First-principles data

When RbNdS2 (R-3m, No. 166) is calculated with r²SCAN+rVV10, the density ρ is 4.19 g/cc and the energy relative to competing phases is -160 meV per atom.
We ran the study of doping limits (r²SCAN+rVV10, against HSE06's band edges) on ZnIn2SnP4 (I-4) and found that its lowest Fermi level attainable by p-type doping, referenced to the VBM is 0.33 eV and its n-type dopability limit below the conduction-band minimum (CBM) is 0.226 eV.
We ran r2SCAN meta-GGA on antiperovskite Sr3SnO and found that its calculated smallest direct gap is 0.05 eV.
When LaAu4In2 (I4/mmm, No. 139) is calculated with r2SCAN meta-GGA, the calculated electronic band gap is 0.0 eV.
When La2Mg7 (P-3m1) is calculated with r²SCAN+rVV10, the surface energy weighted by Wulff facet area fractions is 0.982 J/m^2, the flatness of the equilibrium crystal habit is 1, the elongation of the Wulff shape is 1, the sphericity of the equilibrium crystal shape is 0.97 and the formation energy ΔEf for a 5 nm crystallite is 0.097 eV atom⁻¹.
We ran r2SCAN meta-GGA on the (101) surface of Zn2OSe (I-42d) and found that its surface energy σ is 0.7 J/m^2.
We ran r²SCAN+rVV10 on CdAlBiTe (Pmn21, No. 31) and found that its surface energy weighted by Wulff facet area fractions is 0.43 J/m^2 and its flatness of the equilibrium crystal habit is 1.29.
When FeGaAl (I4mm, No. 107) is calculated with r2SCAN meta-GGA, the bulk modulus is 123 GPa.
When a (010) slab of ferberite (ferrous tungstate) (P2/c, No. 13) is calculated with HSE06, as a correction to r²SCAN+rVV10, the HSE06 ionization potential is 5.37 eV and the electron affinity χ of the lowest-energy surface calculated with HSE06 is 3.36 eV.
We ran r²SCAN+rVV10 on Na3GdI3Cl3 (R3, No. 146) (remark: the magnetic order is undecided) and found that its maximum local magnetic moment is 6.95 μB, its saturation magnetization is 0.26 T and its E(lowest non-FM order) − E(FM) is 0.0 meV per magnetic atom.
When the (111) surface of Pd5InP (P4/mmm) is calculated with r2SCAN meta-GGA, the workfunction is 4.8 eV.
When La2Al2Sn (Cmcm, No. 63) is calculated with r2SCAN meta-GGA, the density ρ is 5.32 g/cc, the energy relative to competing phases is 3 meV per atom, the cohesive energy is 4.35 eV atom⁻¹ and the D(EF) is 0.43 per eV per atom.
When Zn on Bi's site in BiTaO4 (Pnna) is calculated with r²SCAN, against HSE06's band edges, the defect donor level below the conduction band edge is 3.78 eV, the acceptor level above the VBM is 0.67 eV and the deepest defect level measured from the nearest band edge is 0.67 eV.
When Hg12Ga (Im-3, No. 204) is calculated with r²SCAN+rVV10, the calculated electronic band gap is 0.0 eV.
We ran r2SCAN meta-GGA on a (001) slab of LaSbS3 (P21/c, No. 14) and found that its surface energy σ is 0.2 J/m^2.
When GaSnSbO6 (P42nm, No. 102) is calculated with r2SCAN meta-GGA, the shear modulus is 107 GPa and the Young's modulus (Y) is 275 GPa.
We ran r²SCAN+U+rVV10 on a (1-11) slab of TiV2O4 (P-1, No. 2) and found that its ionisation energy is 3.3 eV.
We ran r2SCAN meta-GGA on Pt in dilute solid solution in hexagonal divanadium nitride and found that its enthalpy of solution of Pt is 2.60 eV, its ΔH_sol(Pt) at saturation is 3.39 eV and its misfit volume of Pt is 4.8 Å^3.
We ran HSE06+D3 on ZrSnS3 (Pnma) and found that its net spin moment is 0.0 Bohr magnetons per atom.
When the neutral point defect V_Cr in MgInCrS4 (Imma, No. 74) (μ_Cr at the Cr-rich limit) is calculated with r2SCAN meta-GGA, the E_f is 5.8 eV.
We ran r2SCAN meta-GGA on the point defect P_i in beta-niobium hemicarbide (remark: with one C atom pushed out of its site) and found that its volume occupied by a single inserted P atom is 13.6 Å^3.
We ran r²SCAN+rVV10 on Ba3Pd2Bi7 (Cmmm, No. 65) and found that its shear modulus is 13 GPa and its Young's modulus (Y) is 36 GPa.
We ran r2SCAN meta-GGA on the (11-23) surface of Zr3O (R32) and found that its surface energy σ is 1.9 J/m^2.
We ran r²SCAN+rVV10 on LiCa4Ag3 (Pmm2, No. 25) and found that its mean atomic volume is 27 Å³/atom.
We ran r²SCAN+U on Cr8Hf7RuF48 (P-1, No. 2) and found that its E_form is -3.4 eV atom⁻¹.
When TlNiS (P21/c, No. 14) is calculated with r2SCAN meta-GGA, the E_form is -0.4 eV atom⁻¹.
When tristrontium tungstate (Sr3WO6) (R-3, No. 148) is calculated with r²SCAN+rVV10, the E_form is -3.0 eV atom⁻¹.
When the neutral point defect V_O in Li2HfMoO6 (Pc, No. 7) is calculated with r2SCAN meta-GGA (remark: unsure), the change in total supercell magnetisation on introducing a vacancy is 0.00 μB.
When AgCuZnSiTe4 (I-4, No. 82) is calculated with HSE06+D3, the E_form is -0.2 eV atom⁻¹.
When a (010) slab of Zr2Ir3Si5 (Ibam, No. 72) is calculated with r2SCAN meta-GGA, the surface energy σ is 1.7 J/m^2.
When a (201) slab of Nb6OsPd (Pm-3, No. 200) is calculated with r2SCAN meta-GGA, the surface energy σ is 2.7 J/m^2.
When Ac4GeTe3 (Cmmm) is calculated with r2SCAN meta-GGA, the net spin moment is 0.0 Bohr magnetons per atom.